DFT results

Within WC, an In dopant on a Mn site (site 3 of 3) in Cd₂Mn₃Te₅ [Cm, #8] (1 in 9) (remark: not the ground state) is found to have a calculated gap between the highest occupied and lowest unoccupied levels of 0.000 eV.

Within PBE+D3, a neutral Se-on-S antisite in ordered CdS₀.₅Se₀.₅ [R3m, #160] (28-atom cell) is found to have a calculated maximum bandgap in the neighbourhood of the Fermi energy of 0.725 eV and a calculated gap between the highest occupied and lowest unoccupied levels of 0.725 eV.

Pb₆S₃SeTe₂ [P2/m, #10] was studied in DFT-PBE, where its closest atom–atom distance equals 2.989 angstrom.

A neutral Si-on-Sn antisite (site 2 of 3) in ordered Si₀.₅Sn₀.₅ [Imm2, #44] (30-atom cell, Si-rich) was studied in DFT-PBEsol, where its energy of formation equals 0.25 eV.

Within DFT-PBEsol, the (100) TiNbCu₂ surface [P2/m, #10] (4.8 Å film) is found to have a calculated bandgap energy of 0.00 eV.

A (0001)-oriented slab of lead (about 12 Å thick, with In for the outermost Pb) was studied in PW91 (remark: doubtful), where its electronic DOS in a window of about ±0.2 eV centered on the Fermi energy equals 0.682 states/eV per atom.

The (11-20) surface of Hg2SSe [P3m1] (6.4 Å film) was studied in DFT (LDA), where its ionization potential equals 5.88 eV.

LaBr₂Cl [Pm, #6] was studied in r²SCAN+D3(BJ)-ATM, where its average volume per atom equals 29.5 Å³ per atom.

the (11-20) NbSiC₂ surface [R3m, #160] (9.6 Å film) was studied in DFT-PBEsol, where its average nearest-neighbour interatomic distance equals 1.907 angstrom, its slab thickness between the outermost nuclei equals 8.132 angstrom and its closest atom–atom distance equals 1.810 angstrom.

A W dopant on a Ta site in ordered Ta₀.₄Nb₀.₆C [R-3m, #166] (1 in 8) was studied in DFT-PBE, where its electronic DOS in a window of about ±0.4 eV centered on the Fermi energy equals 0.355 states/eV per atom.

CoRuCu2Al8 [I4/mmm] was studied in PW91, where its calculated bandgap energy equals 0.00 eV.

Within DFT-PBE, Pd₃PtGeSi₃ [Pm, #6] is found to have a mean bond length at the Pt site for 10-fold coordination of 2.694 angstrom and a mean bond length at the Pd site for 10-fold coordination of 2.711 angstrom.